Q: What does r2SCAN meta-GGA give for Fe2(NH3)2S3 (R32)?
A: The magnetic moment is 0.00 μB/atom.